First-principles data

At the PBE+D3(BJ) level, ordered In0.5Ga0.5Te in R3m (remark: doubtful: the gap is so narrow that the bands may be crossed or inverted) shows a calculated Eg^dir of 0.067 eV.

According to DFT-PBEsol, Pt2Ni2SiGe3 in Pm (applied [001]–[010] shear of +1.12%) has a DOS near EF (about ±0.2 eV) of 0.352 states/eV per atom, a strain-induced change in total energy of 0.337 meV/atom and a shearing stress (τ) of 0.695 GPa.

At the vdW-DF-cx level, ZnSiN2 in P3m1 (remark: without LO-TO splitting) shows a highest-frequency Γ mode without LO–TO splitting of 994 1/cm.

According to PBEsol+D3, In2GaP3 in Imm2 (+0.8% uniaxial strain along [010]) has a directionally averaged hole effective mass (harmonic mean) of 0.155 m_0, a strain-induced change in total energy of 0.440 meV/atom and a uniaxial stress (+ tensile, − compressive) of 0.791 GPa.